Simulation summary

[mBJ] Sn3S4Se2 (Cm) (remark: doubtful): direction-averaged hole mass mh (harmonic mean) = 0.876 mₑ
[DFT (r2SCAN)] Al2PAs (Cm): direction-averaged hole mass mh (harmonic mean) = 0.318 mₑ
[PBE+D3(BJ)] AlB3N4 (Imm2) (remark: doubtful): direction-averaged hole mass mh (harmonic mean) = 1.123 mₑ
[DFT (LDA)] Ga4B3P7 (Cm), ε_[001] = +3%, uniaxial: direction-averaged hole mass mh (harmonic mean) = 0.267 mₑ